Computed values

Compound  System  Functional  Remark  Initial-state O 1s binding energy relative to the average for oxygen in the defect-free film [eV]  ΔEB(O 1s, initial state) with respect to the same site in the defect-free cell [eV]
low-density a-InGaZnO4 model with ρ = 4.75 g·cm⁻³  O atom (bonded to 1 In, 1 Ga and 1 Zn; 2.80 Å from the defect) at an O vacancy holding one H (charge -1; as H on metal; the missing O was bonded to 2 In and 1 Ga; nearest metals Ga at 1.9 Å, In at 2.0 Å, In at 3.1 Å, Zn at 3.1 Å and In at 3.8 Å)  r2SCAN  not checked against measurements; a learned potential made the glass; it may ionize in a larger cell; metals trap two of the electrons, and in HSE06 such forms are almost never as stable as charge +1; without the cell's charged background, about 0.2 eV higher per unit of positive charge; with the core hole its sign may differ  0.13  0.28